First-principles data

amorphous SiO2 with 4.1 OH per nm², band of the Si-O stretch of OH bonded to Hf and Si (mixed with the bend of OH bonded to Si; one mode per cell) at the reacting site after the step O-H* + HfCl4 → O-HfCl3* + HCl, 1.5 nm² cell / DFT (PBEsol) (remark: not checked against measurements; one small patch, and a learned potential made the glass; the product may have lower forms; rough, from few k-points) / I_IR per cell (in-plane, x + y): 160 km/mol
otherwise H-covered Si(001)-2×1, band of the symmetric C-H stretch of CH3 bonded to Ge (one mode per cell) at the reacting site after the step SiH3CH3(g) → SiH3* + CH3* (at the two atoms of one dimer (bare Ge and bare Ge)), 2.4 nm² cell / rev-vdW-DF2 (remark: not checked against measurements; the product may have lower forms) / infrared intensity per cell for polarization perpendicular to the surface: 2.5 km/mol
β-Si3N4(0001) with NH2 and NH coverages of 6.0 and 6.0 nm⁻², band of the N-H stretch of weakly hydrogen-bonded NH bonded to two Si (mixed with the antisymmetric N-H stretch of NH2 bonded to Hf and Si; one mode per cell) at the reacting site after the step N-H* + Hf(NEtMe)4 → N-Hf(NEtMe)3* + HNEtMe, simulation cell of 1.5 nm² / DFT (PBEsol) (remark: not checked against measurements; the product may have lower forms) / infrared intensity per cell for polarization perpendicular to the surface: 5.8 km/mol
HfO2(-111) (monoclinic, hydroxylated, terminal OH 2.3/nm², bridging OH 2.3/nm²), band of the antisymmetric W-F stretch of F bonded to W (one mode per cell) at the reacting site after the step O-H* + WF6 → O-WF5* + HF, simulation cell of 1.3 nm² / DFT (PBEsol) (remark: not checked against measurements; the product may have lower forms; rough, from few k-points) / I_IR per cell (in-plane, x + y): 150 km/mol
hydroxyl-covered (0001) face of alpha-Al2O3 with 15.3 bridged OH groups/nm², band of the O-H stretch of OH bonded to two Al (5 modes per cell) at the reacting site after the step O-H* + HfI4 → O-HfI3* + HI, simulation cell of 1.4 nm² / r2SCAN+rVV10 (remark: not checked against measurements; the product may have lower forms) / infrared intensity per cell for polarization perpendicular to the surface: 200 km/mol
otherwise H-covered Ge(110), band of the rock of GeH3 bonded to Ge (2 modes per cell) at the reacting site before the step GeH3* → GeH* + H2(g) (at two bonded surface atoms (Ge-GeH3 and Ge-H)), 1.4 nm² cell / rev-vdW-DF2 (remark: not checked against measurements) / infrared intensity per cell for polarization perpendicular to the surface: 1.3 km/mol